Within SevenNet-0 (machine-learned potential), ordered Sn<sub>0.4</sub>Ge<sub>0.3</sub>Si<sub>0.3</sub> [No. 160] (+3.6% shear strain between [11-20] and [0001]) is found to have an energy relative to the unstrained cell of 0.927 meV/atom and a shear stress of 0.336 GPa.

Within PBE+D3(BJ), ordered Hf<sub>0.5</sub>Ti<sub>0.5</sub>Br<sub>2.5</sub>Cl<sub>1.5</sub> [No. 1] (+3% biaxial strain in the (001) plane) is found to have an energy relative to the unstrained cell of 3.678 meV/atom and a mean in-plane stress, positive in tension of 0.715 GPa.

ordered Mg<sub>0.75</sub>Zn<sub>0.25</sub>O [No. 123] (-4.5% uniaxial strain along [001]) was studied in DFT-LDA, where its energy relative to the unstrained cell equals 18.63 meV/atom and its uniaxial stress, positive in tension equals -15.19 GPa.

TiO<sub>2</sub> (titania) [No. 62] (+0.75% shear strain between [100] and [010]) was studied in Buckingham (force field) (remark: doubtful: it relaxed to a cell whose proportions differ from the given one's by over 8%), where its energy relative to the unstrained cell equals 0.075 meV/atom and its shear stress equals 0.145 GPa.

Ag6GaBi [Pmm2] (-2.25% biaxial strain in the (001) plane) was studied in SevenNet-0 (machine-learned potential), where its energy relative to the unstrained cell equals 3.342 meV/atom and its mean in-plane stress, positive in tension equals -1.208 GPa.

Within SevenNet-l3i5 (machine-learned potential), CaCH2O3Cl [C2/m] (-1% biaxial strain in the (001) plane) is found to have an energy relative to the unstrained cell of 1.006 meV/atom and a mean in-plane stress, positive in tension of -1.297 GPa.

AgLiCl<sub>2</sub> [No. 166] (-0.5% uniaxial strain along [0001]) was studied in GGA-PBEsol, where its energy relative to the unstrained cell equals 0.068 meV/atom and its uniaxial stress, positive in tension equals -0.161 GPa.

Within PBE+D3(BJ), Mg2STe [P3m1] (+2% biaxial strain in the (11-20) plane) is found to have an energy relative to the unstrained cell of 4.451 meV/atom and a mean in-plane stress, positive in tension of 1.361 GPa.

PbGeC<sub>2</sub> [No. 115] (-1% uniaxial strain along [110]) was studied in GGA-PBEsol, where its energy relative to the unstrained cell equals 0.778 meV/atom and its uniaxial stress, positive in tension equals -1.609 GPa.

ordered Na<sub>0.5</sub>Li<sub>0.5</sub>TaO<sub>3</sub> [No. 146] (-0.75% uniaxial strain along [0001]) was studied in GGA-PBE, where its energy relative to the unstrained cell equals 0.450 meV/atom and its uniaxial stress, positive in tension equals -1.434 GPa.

Within MACE-MPA-0 (machine-learned potential), Ni3Cu5 [Cm] (+2.25% biaxial strain in the (001) plane) is found to have an energy relative to the unstrained cell of 6.502 meV/atom and a mean in-plane stress, positive in tension of 3.888 GPa.

Within r2SCAN+rVV10, ordered WSe<sub>1.5</sub>S<sub>0.5</sub> [No. 8] (+1.6% biaxial strain in the (001) plane) is found to have an energy relative to the unstrained cell of 7.786 meV/atom and a mean in-plane stress, positive in tension of 3.834 GPa.

Within r²SCAN, CdSiN<sub>2</sub> [No. 160] (+1% biaxial strain in the (0001) plane) is found to have an energy relative to the unstrained cell of 2.063 meV/atom and a mean in-plane stress, positive in tension of 2.778 GPa.

Within Tersoff (force field), 3C-SiC [F-43m] (+1% biaxial strain in the (001) plane) is found to have an energy relative to the unstrained cell of 3.032 meV/atom and a mean in-plane stress, positive in tension of 4.748 GPa.

Within rigid-ion Morse (force field), ordered SrZr<sub>0.5</sub>Ti<sub>0.5</sub>O<sub>3</sub> [No. 87] (+1.5% biaxial strain in the (100) plane) is found to have an energy relative to the unstrained cell of 5.703 meV/atom and a mean in-plane stress, positive in tension of 4.542 GPa.

Within PBE0, W<sub>2</sub>MoSi<sub>6</sub> [No. 21] (+0.5% biaxial strain in the (001) plane) (remark: doubtful: it includes the strain energy of another functional's geometry) is found to have an energy relative to the unstrained cell of 1.497 meV/atom.